Simulation summary

Compound & Space group & Functional & Result \\
\hline
Ba2GaSbAs & P21/m & r²SCAN+rVV10 & EFG V$_{zz}$ (Ga) -6.29 ×10²¹ V/m²; electric field gradient asymmetry η at the gallium nucleus 0.19; Ga NQCC (absolute value) 26.0 MHz; highest nuclear quadrupole resonance frequency of gallium 13.1 MHz; EFG V$_{zz}$ (Sb) -19.5 ×10²¹ V/m²; electric field gradient asymmetry η at the antimony nucleus 0.95 \\
tetragonal Y$_{4}$Ru$_{3}$In & P4/mmm & r²SCAN & EFG V$_{zz}$ (Y) -1.81 ×10²¹ V/m²; electric field gradient asymmetry η at the yttrium nucleus 0.42; EFG V$_{zz}$ (In) -1.69 ×10²¹ V/m²; electric field gradient asymmetry η at the indium nucleus 0.00; In NQCC (absolute value) 31.6 MHz; highest nuclear quadrupole resonance frequency of indium 5.27 MHz \\
monoclinic Ba$_{2}$Sr$_{3}$CaMg$_{2}$Si$_{4}$O$_{16}$ & Pm & r²SCAN & ΔE$_{hull}$ 7 meV atom⁻¹; E$_{coh}$ per atom 6.08 eV per atom; crystallographic density D$_{x}$ 4.56 g/cc \\
tetragonal Ti$_{5}$AlPb$_{2}$ & I4/mcm & r²SCAN & smallest aluminum–aluminum separation d$_{min}$ 2.58 Å; smallest titanium–titanium separation d$_{min}$ 2.58 Å; NN Ti–Al separation 2.76 Å; NN Ti–Pb separation 2.82 Å \\
NaV3Br8 & R-3m & r²SCAN+U+rVV10 & ρλ figure of merit along the worst transport axis 221 ×10⁻¹⁶ Ω m²; spin polarization of the current 100 % \\
LaGaOSe2 & Pca21 & r²SCAN & shear modulus 33.3 GPa; Young's modulus 83.3 GPa; negative ratio of transverse to axial strain 0.25; crystallographic density D$_{x}$ 5.76 g/cc; bulk modulus of elasticity 55.7 GPa; A^U 0.28 \\
Rb2CeAcS4 & P2/m & r²SCAN+rVV10 & depth of the opposite-spin VBM below the overall VBM 1.97 eV; width of the fully spin-polarized energy window above the CBM 0.14 eV \\
monoclinic CsNbBr$_{6}$ & C2/c & r²SCAN+rVV10 & Nb NQCC (absolute value) 3.78 MHz; highest nuclear quadrupole resonance frequency of niobium 0.599 MHz \\
orthorhombic WMnCoIr & Pmmm & r²SCAN & interband imaginary permittivity ε″ at 3 eV 27; interband imaginary permittivity ε″ at 5 eV 9.5 \\
orthorhombic Mg$_{5}$Sn$_{2}$Ge$_{2}$ & Cmce & r²SCAN & density of states at the Fermi level 0.17 per eV per atom \\
monoclinic AgAlP$_{2}$O$_{7}$ & P2$_{1}$/c & r²SCAN & 4d-projected electron count per Ag site in the occupied bands 9.9; centre of gravity of the occupied Ag 4d states with respect to the top of the valence band -0.86 eV; 3p-projected electron count per Al site in the occupied bands 0.8; centre of gravity of the occupied Al 3p states with respect to the top of the valence band -6.33 eV; 3p-projected electron count per P site in the occupied bands 1.1; centre of gravity of the occupied P 3p states with respect to the top of the valence band -6.31 eV \\
monoclinic BaFeMo$_{2}$O$_{8}$ & C2/m & r²SCAN+U & Curie temperature 0.43 K; mean-field ordering temperature 1.2 K; Curie-Weiss temperature θ$_{CW}$ 1.2 K; magnon bandwidth 0.29 meV; spin-wave stiffness 0.32 meV Å²; exchange stiffness 0.00 pJ/m \\
tetragonal NaLiSeO$_{4}$ & I-4 & r²SCAN & m$_{n}$* parallel to the (001) plane 0.69 m0; electron mass parallel to the c-axis 0.62 m0 \\
tetragonal Y$_{2}$Hf$_{2}$Sn$_{2}$N & I4/mmm & r²SCAN & 4d-projected electron count per Y site in the occupied bands 2.1; mean energy of the filled yttrium 4d states measured from the Fermi level -2.11 eV; 5d-projected electron count per Hf site in the occupied bands 2.8; mean energy of the filled hafnium 5d states measured from the Fermi level -2.86 eV; 5s-projected electron count per Sn site in the occupied bands 1.3; mean energy of the filled tin 5s states measured from the Fermi level -8.05 eV \\
Eu2MgReO6 & P21/c & r²SCAN & computed full band gap of the gapped spin channel 3.56 eV \\
Zn2VWO6 & P21/c & r²SCAN+U shifted to the HSE06 gap & RI (long-wavelength limit) 2.52; ε$_{inf}$ 6.33; refractive index n (λ = 589 nm) 2.49; static electronic birefringence 0.355; birefringence at 589 nm 0.260; lowest photon energy with direct absorption coefficient α$_{dir}$ ≥ 1 μm⁻¹ 1.38 eV \\